TASK gives a Ga vacancy near the interface of SiO2 on the polar faces of Al0.25Ga0.75N (3.2 Å into the Al0.25Ga0.75N from interface 1, the metal face, (0001), of Al0.25Ga0.75N against SiO2, at a site bonded to 4 N) (remark: one site in one model; not converged with the cell's size; the same calculation in HSE06 missed its lab check) a -2/-3 trap level above the Al0.25Ga0.75N valence band edge of 2.32 eV.